Computed values

When SrMoON2 (space group P1) is calculated with r2SCAN meta-GGA, the electron mass (at 22° from a) is 0.59 m_e, the electron mass (at 21° from [1−1−1]) is 1.2 m_e and the electron mass (at 25° from the normal to the ac plane) is 22 m_e.
When BaGa$_{4}$O$_{7}$ (space group Pmn2$_{1}$) is calculated with r2SCAN meta-GGA, the electron mass (along c) is 0.36 m_e, the electron mass (along a) is 0.37 m_e and the electron mass (along b) is 0.37 m_e.
We ran r²SCAN+rVV10 on Tl2MnSiSe4 (space group I-42m) and found that its electron mass (in the ab plane) is 0.44 m_e and its electron mass (along c) is 0.23 m_e.
We ran r2SCAN meta-GGA on Tl$_{2}$Au$_{4}$S$_{3}$ (space group Pmmn) and found that its electron mass (along a) is 0.23 m_e, its electron mass (along c) is 0.47 m_e and its electron mass (along b) is 0.83 m_e.